Computed values

r2SCAN+rVV10 run on (10-10) surface of wurtzite (P63mc) ZnO, water chemical potential of -1.5 eV referenced to the isolated H2O molecule at 0 K, most stable termination found (remark: this method missed its lab check) finished: excess surface energy = 1.29 J/m2